First-principles data

1. TaRu2Co (P4/mmm): r2SCAN meta-GGA formation energy per atom -0.15 eV atom⁻¹
2. BGa2In2NP4 (Cm): PET-OMAD-S (machine-learned potential) formation energy per atom -0.15 eV atom⁻¹
3. Al2CuMo (P4/mmm): r2SCAN meta-GGA formation energy per atom -0.13 eV atom⁻¹
4. S3Se3SnW2 (Cm): rev-vdW-DF2 (remark: doubtful: it includes the strain energy of another functional's geometry) formation energy per atom -0.40 eV atom⁻¹
5. MoVW2 (Fm-3m): DFT (PBEsol) formation energy per atom -0.08 eV atom⁻¹
6. Ag2Cl2CsI (P21/m): r2SCAN meta-GGA formation energy per atom -1.13 eV atom⁻¹
7. WIr5 (Cmmm): optB86b-vdW formation energy per atom -0.22 eV atom⁻¹
8. AgPt2Ta (P4/mmm): DFT (PBEsol) formation energy per atom -0.37 eV atom⁻¹